Calculated properties

| compound | symmetry | method | remark | E$_{f}$ [eV/atom] |
|---|---|---|---|---|
| orthorhombic Ga$_{5}$NP$_{3}$As | Imm2, No. 44 | HSE06 | doubtful: it includes the strain energy of another functional's geometry | -0.36 |
| InGaSe3 | Cc | MACE-MPA-0 (machine-learned potential) | - | -0.57 |
| tetragonal ordered Ba$_{0.25}$Sr$_{0.25}$Ca$_{0.5}$O | P4/mmm, No. 123 | SevenNet-0 (machine-learned potential) | - | -2.67 |
| tetragonal NiCu$_{5}$ | P4/mmm, No. 123 | SevenNet-0 (machine-learned potential) | - | 0.01 |
| tetragonal CuSc$_{3}$Mg$_{2}$ | P4/mmm, No. 123 | PBEsol | - | -0.10 |
| YTl2BiSe2S2 | P2/m | LDA | doubtful: it includes the strain energy of another functional's geometry | -0.93 |
| NaInRuH6 | P312 | r²SCAN | - | -0.15 |
| IrNiGeSi | Pmc21 | HSE06 | - | -0.51 |